First-principles data

Compound & Space group & Case & Method & Calculated minimum vertical gap between the valence and conduction bands [eV] & lab value \\
\hline
La2O2Te & I4/mmm & on the r2SCAN structure & G0W0@r2SCAN & 3.92 & - \\
copper indium telluride & I$\bar{4}$2d & - & HSE06+D3 & 1.21 & band gap = 0.94 eV (chalcopyrite, single crystal, 1.1e+17 carriers per cm³, 300 K, p-type, as-grown with slight In excess, optical absorption) \\